We ran optB88-vdW on MoWS4 (Cm, no. 8) (remark: doubtful: it includes the strain energy of another functional's geometry) and found that its ΔE_f is -1.06 eV atom⁻¹.
When Co2Ni2Al3In (I4mm) is calculated with DFT (PBEsol), the ΔE_f is -0.43 eV atom⁻¹.
When Sc3GaBAlN6 (Cm, no. 8) is calculated with DFT (PBEsol), the ΔE_f is -1.24 eV atom⁻¹.
When Zn4MgTe5 (R3m, no. 160) is calculated with PET-OMAD-S (machine-learned potential), the ΔE_f is -0.48 eV atom⁻¹.
When BN (F-43m, no. 216) is calculated with DFT (PBE), the ΔE_f is -1.21 eV atom⁻¹. In experiments on it, the formation enthalpy is -266.8 kJ/mol (cubic (c-BN), 298 K, fluorine combustion calorimetry).
We ran AM05 on Al2Ga2InSb5 (Cm, no. 8) (remark: doubtful: it includes the strain energy of another functional's geometry) and found that its ΔE_f is -0.10 eV atom⁻¹.
We ran SevenNet-l3i5 (machine-learned potential) on MnP-type NiSi and found that its ΔE_f is -0.52 eV atom⁻¹. In experiments on it, the formation enthalpy is -20.6 kcal/mol (298 K).
When RuMg3C4 (Immm, no. 71) is calculated with DFT (PBEsol), the ΔE_f is 0.22 eV atom⁻¹.
We ran DFT (PBEsol) on Ba4S3O (Pm-3m, no. 221) and found that its ΔE_f is -2.13 eV atom⁻¹.
When SnSiO4 (Pmn2_1, no. 31) is calculated with rev-vdW-DF2 (remark: doubtful: it includes the strain energy of another functional's geometry), the ΔE_f is -2.23 eV atom⁻¹.
We ran DFT (PBEsol) on TaLaO4 (P2/c, no. 13) and found that its ΔE_f is -3.34 eV atom⁻¹.
When ZnSiN2 (R-3m, no. 166) is calculated with DFT-LDA (remark: doubtful: it includes the strain energy of another functional's geometry), the ΔE_f is -0.92 eV atom⁻¹.
When an isolated sheet of MoW2S3Se3 (Cm, no. 8) (1 monolayer) is calculated with vdW-DF2, the ΔE_f is -0.63 eV atom⁻¹.
We ran PW91 on SiGe (Cm, no. 8) and found that its ΔE_f is 0.03 eV atom⁻¹.
When L12 Cu3Pd (Pm-3m, no. 221) is calculated with MACE-MPA-0 (machine-learned potential), the ΔE_f is -0.11 eV atom⁻¹.
We ran DFT (PBEsol) on Mo2WTa2 (Fmmm, no. 69) and found that its ΔE_f is -0.08 eV atom⁻¹.